- RuCl2(CO)3(ads) → RuCl(CO)3(ads) + Cl(ads) on Ru(0001) at a CO precoverage of 7.9 nm⁻², slab area 1.02 × 10⁻¹⁴ cm² per cell: rev-vdW-DF2 stretched Ru-Cl bond length in the TS geometry (bond breaking) 3.24 Å, magnitude of the TS imaginary frequency with the slab atoms held fixed 5 cm^-1, net charge on the adsorbate at the saddle point (Bader partitioning) -0.84 e, ΔE_ZPE‡ for the forward reaction -0.01 eV